Computed values

When Ga replacing Si near the interface of an amorphous SiO2 layer on amorphous InGaZnO4 (0.1 Å from interface 1 in a-SiO2, coordinated by 4 O) is calculated with HISS (remark: one site in one model; the same calculation in HSE06 missed its lab check), the transition level above valence band of amorphous InGaZnO4 (0/-1) is 1.48 eV.